Computed values

* orthorhombic F1 O1 Rh1 (space group Pmmn): HSE06 calculated band gap 2.11 eV
* rhombohedral Ag4 Bi3 In1 S8 (space group R-3m): HSE06 calculated band gap 0.09 eV